DFT results

[r2SCAN+rVV10] InTe5 (#8): states at the Fermi level = 0.62 per eV per atom
[r²SCAN] Ca2Au3Al4Si2 (#65): states at the Fermi level = 0.34 per eV per atom